compound  symmetry  case  theory  remark  result
orthorhombic CN$_{4}$Nb$_{3}$V$_{2}$  Immm  -  PBEsol  -  density of states within about 0.2 eV of the Fermi level 0.498 states/eV per atom
orthorhombic Au$_{3}$Cu$_{3}$Sn$_{2}$  Amm2  ε = +4.5% along [100], all other strain components zero  PBEsol  doubtful  energy relative to the unstrained cell 15.46 meV/atom
Sn3SiGe4  P-43m  -  PBE  doubtful: it includes the strain energy of another functional's geometry  energy of formation 0.07 eV per atom
rhombohedral AlBiO$_{3}$  R3m  pressure: 2.5 GPa  PBE  -  volume 11.2 Å³ per atom
monoclinic AsGa$_{4}$P$_{3}$  Cm  -1.5% [010] uniaxial strain  PBE  -  longest distance from P to its first shell of neighbours 2.404 Å; mean transverse strain 0.325 %
monoclinic HfSe$_{4}$V  P2/m  pressure: 4 GPa  PBE+D3(BJ)  -  net moment 0.18 μB per atom
cubic Cl$_{3}$CsTl  Fm$\bar{3}$m  ε = +3% along [111], all other strain components zero  PBEsol+D3  -  hole mass (harmonic mean over directions) 0.538 m_e
orthorhombic GePt$_{2}$Si  Pmc2$_{1}$  +1.6% [100] uniaxial strain  PBEsol  -  longest distance from Pt to its first shell of neighbours 2.944 Å; mean transverse strain -0.604 %